DFT results

AlHf$_{2}$Ge$_{2}$ (C2/m) was studied in GGA-PBEsol, where its electronic density of states near the Fermi level (within about 0.4 eV) equals 0.388 states/eV per atom and its highest zone-center phonon frequency of the computed cell equals 378.7 cm⁻¹.

BiNiSe (Pmn2$_{1}$) was studied in HSE06, where its electronic density of states near the Fermi level (within about 0.4 eV) equals 0.417 states/eV per atom, its G$_{H}$ equals 39.83 GPa, its E$_{Hill}$ equals 104.3 GPa, its Poisson's ratio from the Hill-averaged bulk and shear moduli equals 0.309, its longitudinal sound speed in the polycrystalline material equals 3.916 km s⁻¹ and its aggregate shear-wave velocity V$_{S}$ equals 2.059 km s⁻¹.

Within r²SCAN+rVV10, Pt$_{5}$S$_{3}$Se$_{5}$Te$_{2}$ (P3m1) (at 8 gigapascals) is found to have an electronic density of states near the Fermi level (within about 0.4 eV) of 0.260 states/eV per atom.

1T-niobium(IV) selenide (P-3m1) was studied in rev-vdW-DF2, where its electronic density of states near the Fermi level (within about 0.4 eV) equals 0.558 states/eV per atom.